We ran DFT (PBEsol) on purple plague (space group Fm-3m, cubic) (on the lattice of AuIn2) and found that its mean distance to the closest neighbouring atom is 2.829 Å and its ⟨dNN⟩ (Al site, 4-fold coordination) is 2.829 Å.
When MgCd2ZnO4 (space group Pm, monoclinic) (+3% uniaxial strain along [001], other dimensions held) is calculated with DFT (PBEsol), the mean distance to the closest neighbouring atom is 2.049 Å, the minimum distance from Mg to its nearest neighbors is 1.989 Å and the distance from magnesium to the furthest atom in its first coordination sphere is 2.016 Å.
We ran DFT (PBEsol) on Al2CTe (space group R3m) (+1.5% shear strain between [1-100] and [0001]) and found that its mean distance to the closest neighbouring atom is 2.142 Å, its minimum distance from Al to its nearest neighbors is 1.934 Å and its distance from aluminum to the furthest atom in its first coordination sphere is 2.111 Å.
We ran r2SCAN meta-GGA on LuBa2Cu3O6 (space group P4/mmm, tetragonal) (+2.4% uniaxial strain along [001], other dimensions held) and found that its mean distance to the closest neighbouring atom is 2.074 Å, its minimum distance from Cu to its nearest neighbors is 1.812 Å and its distance from copper to the furthest atom in its first coordination sphere is 1.922 Å.
We ran DFT (PBEsol) on TaNbC2 (space group P-6m2) (+2.25% biaxial strain in the (10-10) plane, other dimensions held) and found that its mean distance to the closest neighbouring atom is 2.281 Å, its minimum distance from C to its nearest neighbors is 2.279 Å and its distance from carbon to the furthest atom in its first coordination sphere is 2.299 Å.
When TaNbP2 (space group Imm2, orthorhombic) (+1.5% biaxial strain in the (001) plane, other dimensions held) is calculated with r2SCAN meta-GGA, the mean distance to the closest neighbouring atom is 2.553 Å, the minimum distance from Nb to its nearest neighbors is 2.557 Å and the distance from niobium to the furthest atom in its first coordination sphere is 2.571 Å.
When Cs2Sn2Cl3Br3 (space group P4mm) (+1.6% biaxial strain in the (110) plane, other dimensions held) is calculated with DFT (PBEsol), the mean distance to the closest neighbouring atom is 2.986 Å, the minimum distance from Cl to its nearest neighbors is 2.661 Å and the distance from chlorine to the furthest atom in its first coordination sphere is 2.902 Å.
When potassium phosphide (space group P6_3/mmc, hexagonal) (on the lattice of K3As) is calculated with DFT (PBE), the mean distance to the closest neighbouring atom is 3.390 Å and the ⟨dNN⟩ (P site, 11-fold coordination) is 3.632 Å.